Simulation summary

Crystal & Space group & Case & Functional & Remark & Result \\
\hline
rock-salt ZnO & Fm-3m & neutral O interstitial, 32-atom cell, O-rich & GGA-PBE & - & formation enthalpy 1.8 eV \\
WTeSe & C2/m & - & PBE+D3(BJ) & - & theoretical electronic band gap 0.8 eV \\
Na2CuP & Cmcm & C substituting for P, 1 in 8 & AM05 & doubtful: the moment doesn't fit the electron count, so bands are partly filled on this k-mesh & net spin magnetic moment per cell 0.889 Bohr magnetons; maximum atom-resolved spin moment 0.316 Bohr magnetons \\
TaWS4 & - & Cl incorporated on the S sublattice (Cl_S) (next to 1 Ta and 2 W) in a sheet, doped with 4.17% chlorine & GGA-PBE & - & density of electronic states g(E) within roughly 0.4 eV on either side of the Fermi level 0.360 states/eV per atom \\
Ga3P2As & P3m1 & Al incorporated on the Ga sublattice (Al_Ga) (next to 4 P), 1/12 substitution & MS2 & doubtful: it includes the strain energy of another functional's geometry & substitution energy E_sub -0.7 eV \\
MgCd4Se5 & I-4m2 & - & GGA-PBEsol & - & theoretical electronic band gap 0.8 eV \\
SnGe3 & Fmm2 & neutral Sn vacancy, 32-atom cell & PW91 & - & density of electronic states g(E) within roughly 0.4 eV on either side of the Fermi level 0.237 states/eV per atom \\
tantalum disulfide & - & ultrathin sheet & r²SCAN & - & density of electronic states g(E) within roughly 0.4 eV on either side of the Fermi level 0.427 states/eV per atom \\